compound & symmetry & case & functional & result \\
\hline
KAuC2 & P42/mmc & +2.4% biaxial strain in the (001) plane & DFT (PBEsol) & energy relative to the unstrained cell 18.94 meV/atom; mean in-plane stress, positive in tension 4.926 GPa \\
MgSe2 & R-3m & +3.6% biaxial strain in the (0001) plane, other dimensions held & SCAN & energy relative to the unstrained cell 19.60 meV/atom; mean in-plane stress, positive in tension 3.386 GPa \\
Ga3AlPAs3 & #160 & (11-20) in-plane biaxial strain of +1.2% & r2SCAN meta-GGA & energy relative to the unstrained cell 3.323 meV/atom; mean in-plane stress, positive in tension 1.974 GPa \\
Zr2Al & #140 & +4.5% uniaxial deformation along [100] & EAM (force field) & energy relative to the unstrained cell -0.286 meV/atom; uniaxial stress, positive in tension -0.385 GPa \\
SrAl2Te4 & #125 & (110) in-plane biaxial strain of -1% & r2SCAN meta-GGA & energy relative to the unstrained cell 1.411 meV/atom; mean in-plane stress, positive in tension -0.680 GPa \\
wolframite indium tantalate & - & +1% uniaxial deformation along [010] & DFT (PBEsol) & energy relative to the unstrained cell 0.587 meV/atom; uniaxial stress, positive in tension 1.558 GPa \\
alpha-zinc pyrovanadate & - & (001) in-plane biaxial strain of +3% & DFT (PBEsol) & energy relative to the unstrained cell 7.238 meV/atom; mean in-plane stress, positive in tension 2.960 GPa \\
SrZn2F6 & #162 & uniaxially strained by +2% along [1-100], zero transverse strain & r2SCAN meta-GGA & energy relative to the unstrained cell 2.026 meV/atom; uniaxial stress, positive in tension 2.273 GPa \\
2H-WSe2 & P63/mmc & +6.75% shear strain between [1-100] and [11-20] & r²SCAN+D3(BJ) & energy relative to the unstrained cell 23.60 meV/atom; shear stress 5.427 GPa \\
Sr2MnO2Cl2 & #139 & +0.8% uniaxial deformation along [001] & PET-OMat-S (machine-learned potential) & energy relative to the unstrained cell 0.216 meV/atom; uniaxial stress, positive in tension 0.439 GPa \\
SrCaN4 & #5 & uniaxially strained by +2% along [010], zero transverse strain & MACE-MPA-0 (machine-learned potential) & energy relative to the unstrained cell 1.528 meV/atom; uniaxial stress, positive in tension 1.522 GPa \\
MgHgTe2 & #115 & (001) in-plane biaxial strain of -0.5% & BLYP & energy relative to the unstrained cell 0.223 meV/atom; mean in-plane stress, positive in tension -0.206 GPa \\
CsMgAgS2 & #67 & (010) in-plane biaxial strain of -3% & AM05 & energy relative to the unstrained cell 8.091 meV/atom; mean in-plane stress, positive in tension -1.667 GPa \\
GeSi3 & R-3 & +1% uniaxial strain along [0001], other dimensions held & Tersoff (force field) & energy relative to the unstrained cell 0.872 meV/atom; uniaxial stress, positive in tension 1.466 GPa \\
AgAlS2 (silver aluminum sulfide) & #156 & (11-20) in-plane biaxial strain of -0.8% & DFT (PBEsol) & energy relative to the unstrained cell 1.309 meV/atom; mean in-plane stress, positive in tension -1.444 GPa \\
γ′-TiCo3 & - & (111) in-plane biaxial strain of -1.2% & MACE-MPA-0 (machine-learned potential) & energy relative to the unstrained cell 4.201 meV/atom; mean in-plane stress, positive in tension -4.918 GPa \\
AgHg2BSe4 & I-4 & +1.6% biaxial strain in the (001) plane & optPBE-vdW & energy relative to the unstrained cell 1.693 meV/atom; mean in-plane stress, positive in tension 0.670 GPa \\
Ruddlesden-Popper Sr2TiO4 & I4/mmm & +2.25% shear strain between [001] and [110] & PET-OMat-S (machine-learned potential) & energy relative to the unstrained cell 1.585 meV/atom; shear stress 1.605 GPa \\
LiLuC2O6 & #148 & uniaxially strained by +2.4% along [0001], zero transverse strain & MACE-MPA-0 (machine-learned potential) & energy relative to the unstrained cell 1.738 meV/atom; uniaxial stress, positive in tension 2.128 GPa \\
LiO & P-62m & +3% uniaxial strain along [1-100] & r2SCAN meta-GGA & energy relative to the unstrained cell 3.317 meV/atom; uniaxial stress, positive in tension 4.952 GPa \\
In3GaTe2Se2 & #160 & [1-100], [11-20] shear strain component = +2.25% & DFT-LDA & energy relative to the unstrained cell 1.085 meV/atom; shear stress 0.518 GPa \\
RbCdIrBr4Cl2 & #5 & (100) in-plane biaxial strain of +2.4% & r2SCAN meta-GGA & energy relative to the unstrained cell 2.546 meV/atom; mean in-plane stress, positive in tension 0.496 GPa \\
Sc3In3Ga2N8 & #10 & (010) in-plane biaxial strain of -1.2% & DFT (PBEsol) & energy relative to the unstrained cell 4.177 meV/atom; mean in-plane stress, positive in tension -5.004 GPa \\
FrInO2 & #122 & uniaxially strained by +2% along [100], zero transverse strain & PET-MAD-S 1.6 (machine-learned potential) & energy relative to the unstrained cell 2.830 meV/atom; uniaxial stress, positive in tension 1.970 GPa \\